DFT results

TiCu3 in Pmmn was studied in DFT-PBEsol, where its V/N equals 12.5 Å³/atom.
Ir2SiGeP2 in Pm (1 + 1 superlattice) was studied in r²SCAN0, where its V/N equals 15.2 Å³/atom.